We ran DFT-PBEsol on Nb3TiSi2Sn2 in P-3m1, trigonal (P-3m1 order with 5% unlike pairs) and found that its density of states within about 0.4 eV of the Fermi level is 0.498 states/eV per atom and its energy relative to the P3m1 order is 2.029 meV/atom.

When IrRh5Al8 in P2/m, monoclinic (+1.5% biaxial strain in the (001) plane) is calculated with SCAN, the density of states within about 0.4 eV of the Fermi level is 0.413 states/eV per atom.

We ran LDA+SOC on Zr2FeSi3 in P63/mmc, hexagonal and found that its density of states within about 0.4 eV of the Fermi level is 0.666 states/eV per atom.

We ran MS0 on ordered Sn0.5Ge0.5C5 in P3m1, trigonal and found that its density of states within about 0.4 eV of the Fermi level is 0.122 states/eV per atom.

When Sc2MnZn in Cmmm, orthorhombic (spins 120° spiral) is calculated with WC, the density of states within about 0.4 eV of the Fermi level is 1.251 states/eV per atom, the largest spin moment on one atom is 1.591 μB and the energy relative to the parallel start is 86.89 meV per Mn atom.

When C6H5NTe3 in P21/m, monoclinic (at 1 GPa) is calculated with r2SCAN+D3(BJ) (remark: doubtful), the density of states within about 0.4 eV of the Fermi level is 0.124 states/eV per atom.

We ran DFT (LDA) on ZrB2C in R-3m, rhombohedral (on the lattice of UB2C) and found that its density of states within about 0.4 eV of the Fermi level is 0.309 states/eV per atom.

We ran rev-vdW-DF2 on TiPt3S3Te4Se in Cm, monoclinic and found that its density of states within about 0.4 eV of the Fermi level is 0.313 states/eV per atom.

We ran AM05 on Fe2CoNiGe8 in Immm (-0.8% biaxial strain in the (010) plane) and found that its density of states within about 0.4 eV of the Fermi level is 0.416 states/eV per atom, its spin polarisation near the Fermi level is 14.20 % and its largest spin moment on one atom is 0.537 μB.

When NiPd7B4 in Cm, monoclinic (-0.8% uniaxial strain along [001]) is calculated with SOGGA, the density of states within about 0.4 eV of the Fermi level is 0.294 states/eV per atom.

We ran SCAN+rVV10 on Ru3Ag2Co7 in P3m1, trigonal and found that its density of states within about 0.4 eV of the Fermi level is 0.842 states/eV per atom, its spin polarisation near the Fermi level is -34.30 % and its largest spin moment on one atom is 1.933 μB.

We ran TM on Hf2MoSnTe6S2 in P2/m, monoclinic and found that its density of states within about 0.4 eV of the Fermi level is 0.415 states/eV per atom, its spin polarisation near the Fermi level is 21.91 % and its largest spin moment on one atom is 1.742 μB.